{"compound": "gaseous RhO3", "system": "name: rhodium trioxide", "method": "B2GP-PLYP-D3(BJ)//ωB97X-D3(BJ)", "remark": "this method's mean absolute error is over its lab check's limit; the double hybrid and the other functionals disagree", "adiabatic electron affinity (AEA) [eV]": 4.83}
{"compound": "gaseous MnO2F", "system": "name: fluorodioxomanganese", "method": "B2GP-PLYP-D3(BJ)//ωB97X-D3(BJ)", "remark": "not checked against measurements; the double hybrid and the other functionals disagree; a ground state's spin is unsure; spin-contaminated; this method's vertical and adiabatic electronic energies are in an impossible order, so at least one is poor", "adiabatic electron affinity (AEA) [eV]": 2.27}
{"compound": "gaseous TiCl3(NSi2H6)", "system": "name: trichloro(disilylamido)titanium", "method": "CCSD(T)//ωB97X-D3(BJ)", "remark": "not checked against measurements; a large triples correction", "adiabatic electron affinity (AEA) [eV]": 2.40, "anion vertical detachment energy [eV]": 2.90}
{"compound": "gaseous MgH(NEt2)", "system": "name: (diethylamido)hydridomagnesium", "method": "ωB97M-V//ωB97X-D3(BJ)", "remark": "not checked against measurements; the ion is at best metastable", "adiabatic electron affinity (AEA) [eV]": -0.03, "anion vertical detachment energy [eV]": 0.73}